Task: estimate the r²SCAN on HSE06 geometries result for a defect pair of a nitrogen dopant on an oxygen site and a nitrogen dopant on an oxygen site in argutite (germanium dioxide) (charge 0, spin 1, about C2h symmetry, nucleus: O with 3 Ge at 1.88 to 1.90 Å, 2.69 Å from the atom with the most spin, mean of 4 alike).
Answer: quadrupolar coupling constant χ of oxygen-17 7.61 MHz and net spin within the atom's Voronoi cell 0.013 electrons